Hf<sub>2</sub>Pd<sub>2</sub>LiAg [Amm2, #38] by MACE-MPA-0 (machine-learned potential) -> heat of formation -0.4 eV/atom
RbLaO<sub>2</sub> [R3m, #160] by r²SCAN -> heat of formation -2.9 eV/atom
In<sub>2</sub>Al<sub>2</sub>PAs<sub>3</sub> [P3m1, #156] by SOGGA -> heat of formation -0.2 eV/atom
Sr<sub>2</sub>ZrPbO<sub>6</sub> [Pm, #6] by LDA (remark: doubtful: it includes the strain energy of another functional's geometry) -> heat of formation -2.7 eV/atom
NbSiC2 [R3m] by r²SCAN -> heat of formation 0.0 eV/atom
Hf<sub>3</sub>RuZn<sub>2</sub> [P4/mmm, #123] by vdW-DF2 -> heat of formation -0.4 eV/atom
Al5P3As2 [R3m] by GGA-PBEsol -> heat of formation -0.5 eV/atom
HfTiC<sub>2</sub> [Pmmn, #59] by HSE -> heat of formation -1.0 eV/atom
Eu<sub>2</sub>Rh<sub>4</sub>AsP<sub>3</sub> [Amm2, #38] by HSE (remark: doubtful: the cell isn't fully relaxed) -> heat of formation -1.1 eV/atom
NaTlCdSe<sub>2</sub> [C2/m, #12] by PET-OMAD-S (machine-learned potential) -> heat of formation -0.6 eV/atom
half-Heusler HfIrAs [F-43m] by PET-OMat-S (machine-learned potential) -> heat of formation -0.9 eV/atom
Zr<sub>4</sub>CN<sub>3</sub> [Amm2, #38] by r2SCAN+SOC -> heat of formation -1.2 eV/atom
Sc<sub>3</sub>AuO<sub>6</sub> [P-1, #2] by LDA (remark: doubtful: it includes the strain energy of another functional's geometry) -> heat of formation -3.0 eV/atom
Hf<sub>3</sub>ZrO<sub>2</sub>S<sub>2</sub> [P3m1, #156] by MACE-MPA-0 (machine-learned potential) -> heat of formation -1.9 eV/atom
BaPdAlGa [R3m] by LDA (remark: doubtful: it includes the strain energy of another functional's geometry) -> heat of formation -0.5 eV/atom
copper(I) tetrabromoaluminate (CuAlBr<sub>4</sub>) [I-4, #82] by LDA -> heat of formation -1.2 eV/atom